First-principles data

amorphous InGaZnO4 of low density (4.75 g/cm³), In atom (bonded to 5 O; 3.90 Å from the defect) at an O vacancy holding one H (charge -1; as H on metal; the missing O was bonded to 2 In and 1 Ga; nearest metals Ga at 1.9 Å, In at 2.0 Å, In at 2.2 Å, Zn at 3.3 Å and Zn at 3.4 Å)
functional: LAK on r2SCAN geometries
remark: such values missed their lab check, which had only other elements; a learned potential made the glass; the structure isn't a minimum in HSE06; metals trap two of the electrons, and in HSE06 such forms are almost never as stable as charge +1
¹¹⁵In quadrupolar coupling constant C_Q: -245 MHz